Calculated properties

With DFT (LDA), we obtain for Nb$_{2}$Cs$_{2}$I$_{3}$Br$_{3}$ in Amm2 (-0.5% biaxial strain in the (001) plane) (remark: without LO-TO splitting) a highest-frequency Γ mode without LO–TO splitting of 295 1/cm. With DFT-PBE, we obtain for Sn$_{2}$ScKO$_{6}$ in P4/mmm (remark: without LO-TO splitting) a highest-frequency Γ mode without LO–TO splitting of 791 1/cm. With PBE+D3(BJ), we obtain for HfSSe in P3m1 (-1.5% uniaxial strain along [1-100]) (remark: without LO-TO splitting) a highest-frequency Γ mode without LO–TO splitting of 308 1/cm. Calculations on ZnMn in Pm$\bar{3}$m with DFT-PBEsol (remark: without LO-TO splitting) yield a highest-frequency Γ mode without LO–TO splitting of 253 1/cm.